formula	space group	case	method	remark	mean Fermi velocity [×10⁵ m/s]
LaIrSi	P2₁3, #198	r2SCAN structure	HSE06	-	5.42
AuTe₂I	Pmma, #51	r2SCAN structure, axes b < c < a	HSE06	without dispersion, so weakly bound layers or chains may lie too far apart; its Fermi surface is small, so slight doping could change this greatly	4.67